Calculated properties

RPBE run on Ir2Si [Pnma, orthorhombic], compare: mixture finished: RPBE equilibrium volume = 13.91 A^3/atom, energy of formation E_f at the RPBE level = -0.452 eV atom⁻¹
r2SCAN run on CsCr5Se8 [C2/m, monoclinic] finished: energy separation between spin-up and spin-down conduction band minima = 0.79 eV
r2SCAN run on Cu3Mn3O8 [R-3m, rhombohedral] finished: magnitude of the spin polarization at the Fermi level = 100 %
r2SCAN+rVV10 run on SbI3 [Pnma, orthorhombic] finished: formation energy from the elements = -0.3 eV atom⁻¹ [observed: SbI3 (hexagonal, R-3): formation enthalpy -100.4 kJ/mol (298 K)]
r2SCAN run on Sr2CaMoO6 [P21/c, monoclinic] finished: calculated density = 4.90 g/cc, formation energy ΔE_cp relative to the most competing phases = -21 meV per atom, cohesive energy = 5.77 eV atom⁻¹
r2SCAN run on YMn8Fe4 [Cm, monoclinic] finished: V/N = 14 A^3/atom
HSE06 run on HfTeSe [P3m1, trigonal] finished: computed min. direct gap = 1.37 eV
PBE run on RbF [P63/mmc, hexagonal] finished: net magnetic moment μ = 0.0 μ_B/atom
PBE run on Li2EuSiO4 [I-42m] finished: calculated density = 4.70 g/cc, cohesive energy = 5.40 eV atom⁻¹
r2SCAN run on Mn3PtBe [R3m, rhombohedral] finished: V/N = 13 A^3/atom
r2SCAN run on WRuB [Cmcm], no spin finished: formation energy from the elements = -0.1 eV atom⁻¹
r2SCAN run on CsMg2F5 [Imma, orthorhombic] finished: net magnetic moment μ = 0.0 μ_B/atom
PBE+U run on FeF2 [C2/m, monoclinic] finished: formation energy from the elements = -2.6 eV atom⁻¹ [observed: FeF2 (P42/mnm): formation enthalpy -706 kJ/mol, or -2.44 eV/atom (298 K)]
r2SCAN+rVV10 run on Ta4NiSe [P4/nmm, tetragonal] finished: formation energy from the elements = -0.3 eV atom⁻¹
r2SCAN run on NaAl2F7 [Cmcm, orthorhombic] finished: V/N = 12 A^3/atom
r2SCAN+rVV10 run on Rb2NdScSe4 [P-3m1] finished: V/N = 30 A^3/atom
PBEsol run on Zr5CuSn3 [P63/mcm, hexagonal] finished: computed band gap = 0.0 eV
PBE run on CsFeHgAs [P4/nmm, tetragonal] finished: net magnetic moment μ = 0.0 μ_B/atom
PBE run on KMgP [P4/nmm] finished: V/N = 25 A^3/atom
r2SCAN run on LuPdAs [F-43m] finished: formation energy from the elements = -1.2 eV atom⁻¹
r2SCAN run on KNiSbO4 [Cm] finished: site magnetic moment (max.) = 1.63 μ_B, μ_0M_s = 0.00 T, FM stabilisation energy against the most favourable competing order = -8 meV per magnetic atom
r2SCAN run on GdPt4In [F-43m, cubic] finished: bulk modulus B_0 = 176 GPa
r2SCAN+rVV10 run on Tl2SnSb2Te6 [P-3, trigonal] finished: formation energy from the elements = -0.2 eV atom⁻¹
HSE06 run on TlSbTe2 [R-3m, rhombohedral] finished: computed band gap = 0.4 eV